MoPd5Pt2 in #55
functional: DFT-r2SCAN
EFG tensor eigenvalue Vzz for Mo: 4.42 ×10²¹ V/m²
EFG asymmetry parameter η at the Mo site: 0.17
magnitude of CQ(Mo): 2.35 MHz
highest NQR transition frequency for Mo: 0.701 MHz

Ba6As2PCl3 in #12
functional: r2SCAN+rVV10
EFG tensor eigenvalue Vzz for As: 3.55 ×10²¹ V/m²
EFG asymmetry parameter η at the As site: 0.01
magnitude of CQ(As): 26.7 MHz
highest NQR transition frequency for As: 13.4 MHz
EFG tensor eigenvalue Vzz for P: 1.39 ×10²¹ V/m²
EFG asymmetry parameter η at the P site: 0.02

C13H17BO3 in #2
functional: r2SCAN+rVV10
45 component of the elastic stiffness tensor in Voigt notation: -0.6 GPa
46 component of the elastic stiffness tensor in Voigt notation: 1.2 GPa
56 component of the elastic stiffness tensor in Voigt notation: -0.8 GPa

BiSc6O12 in R-3
functional: DFT-HSE06
calculated Eg (one spin channel): 4.26 eV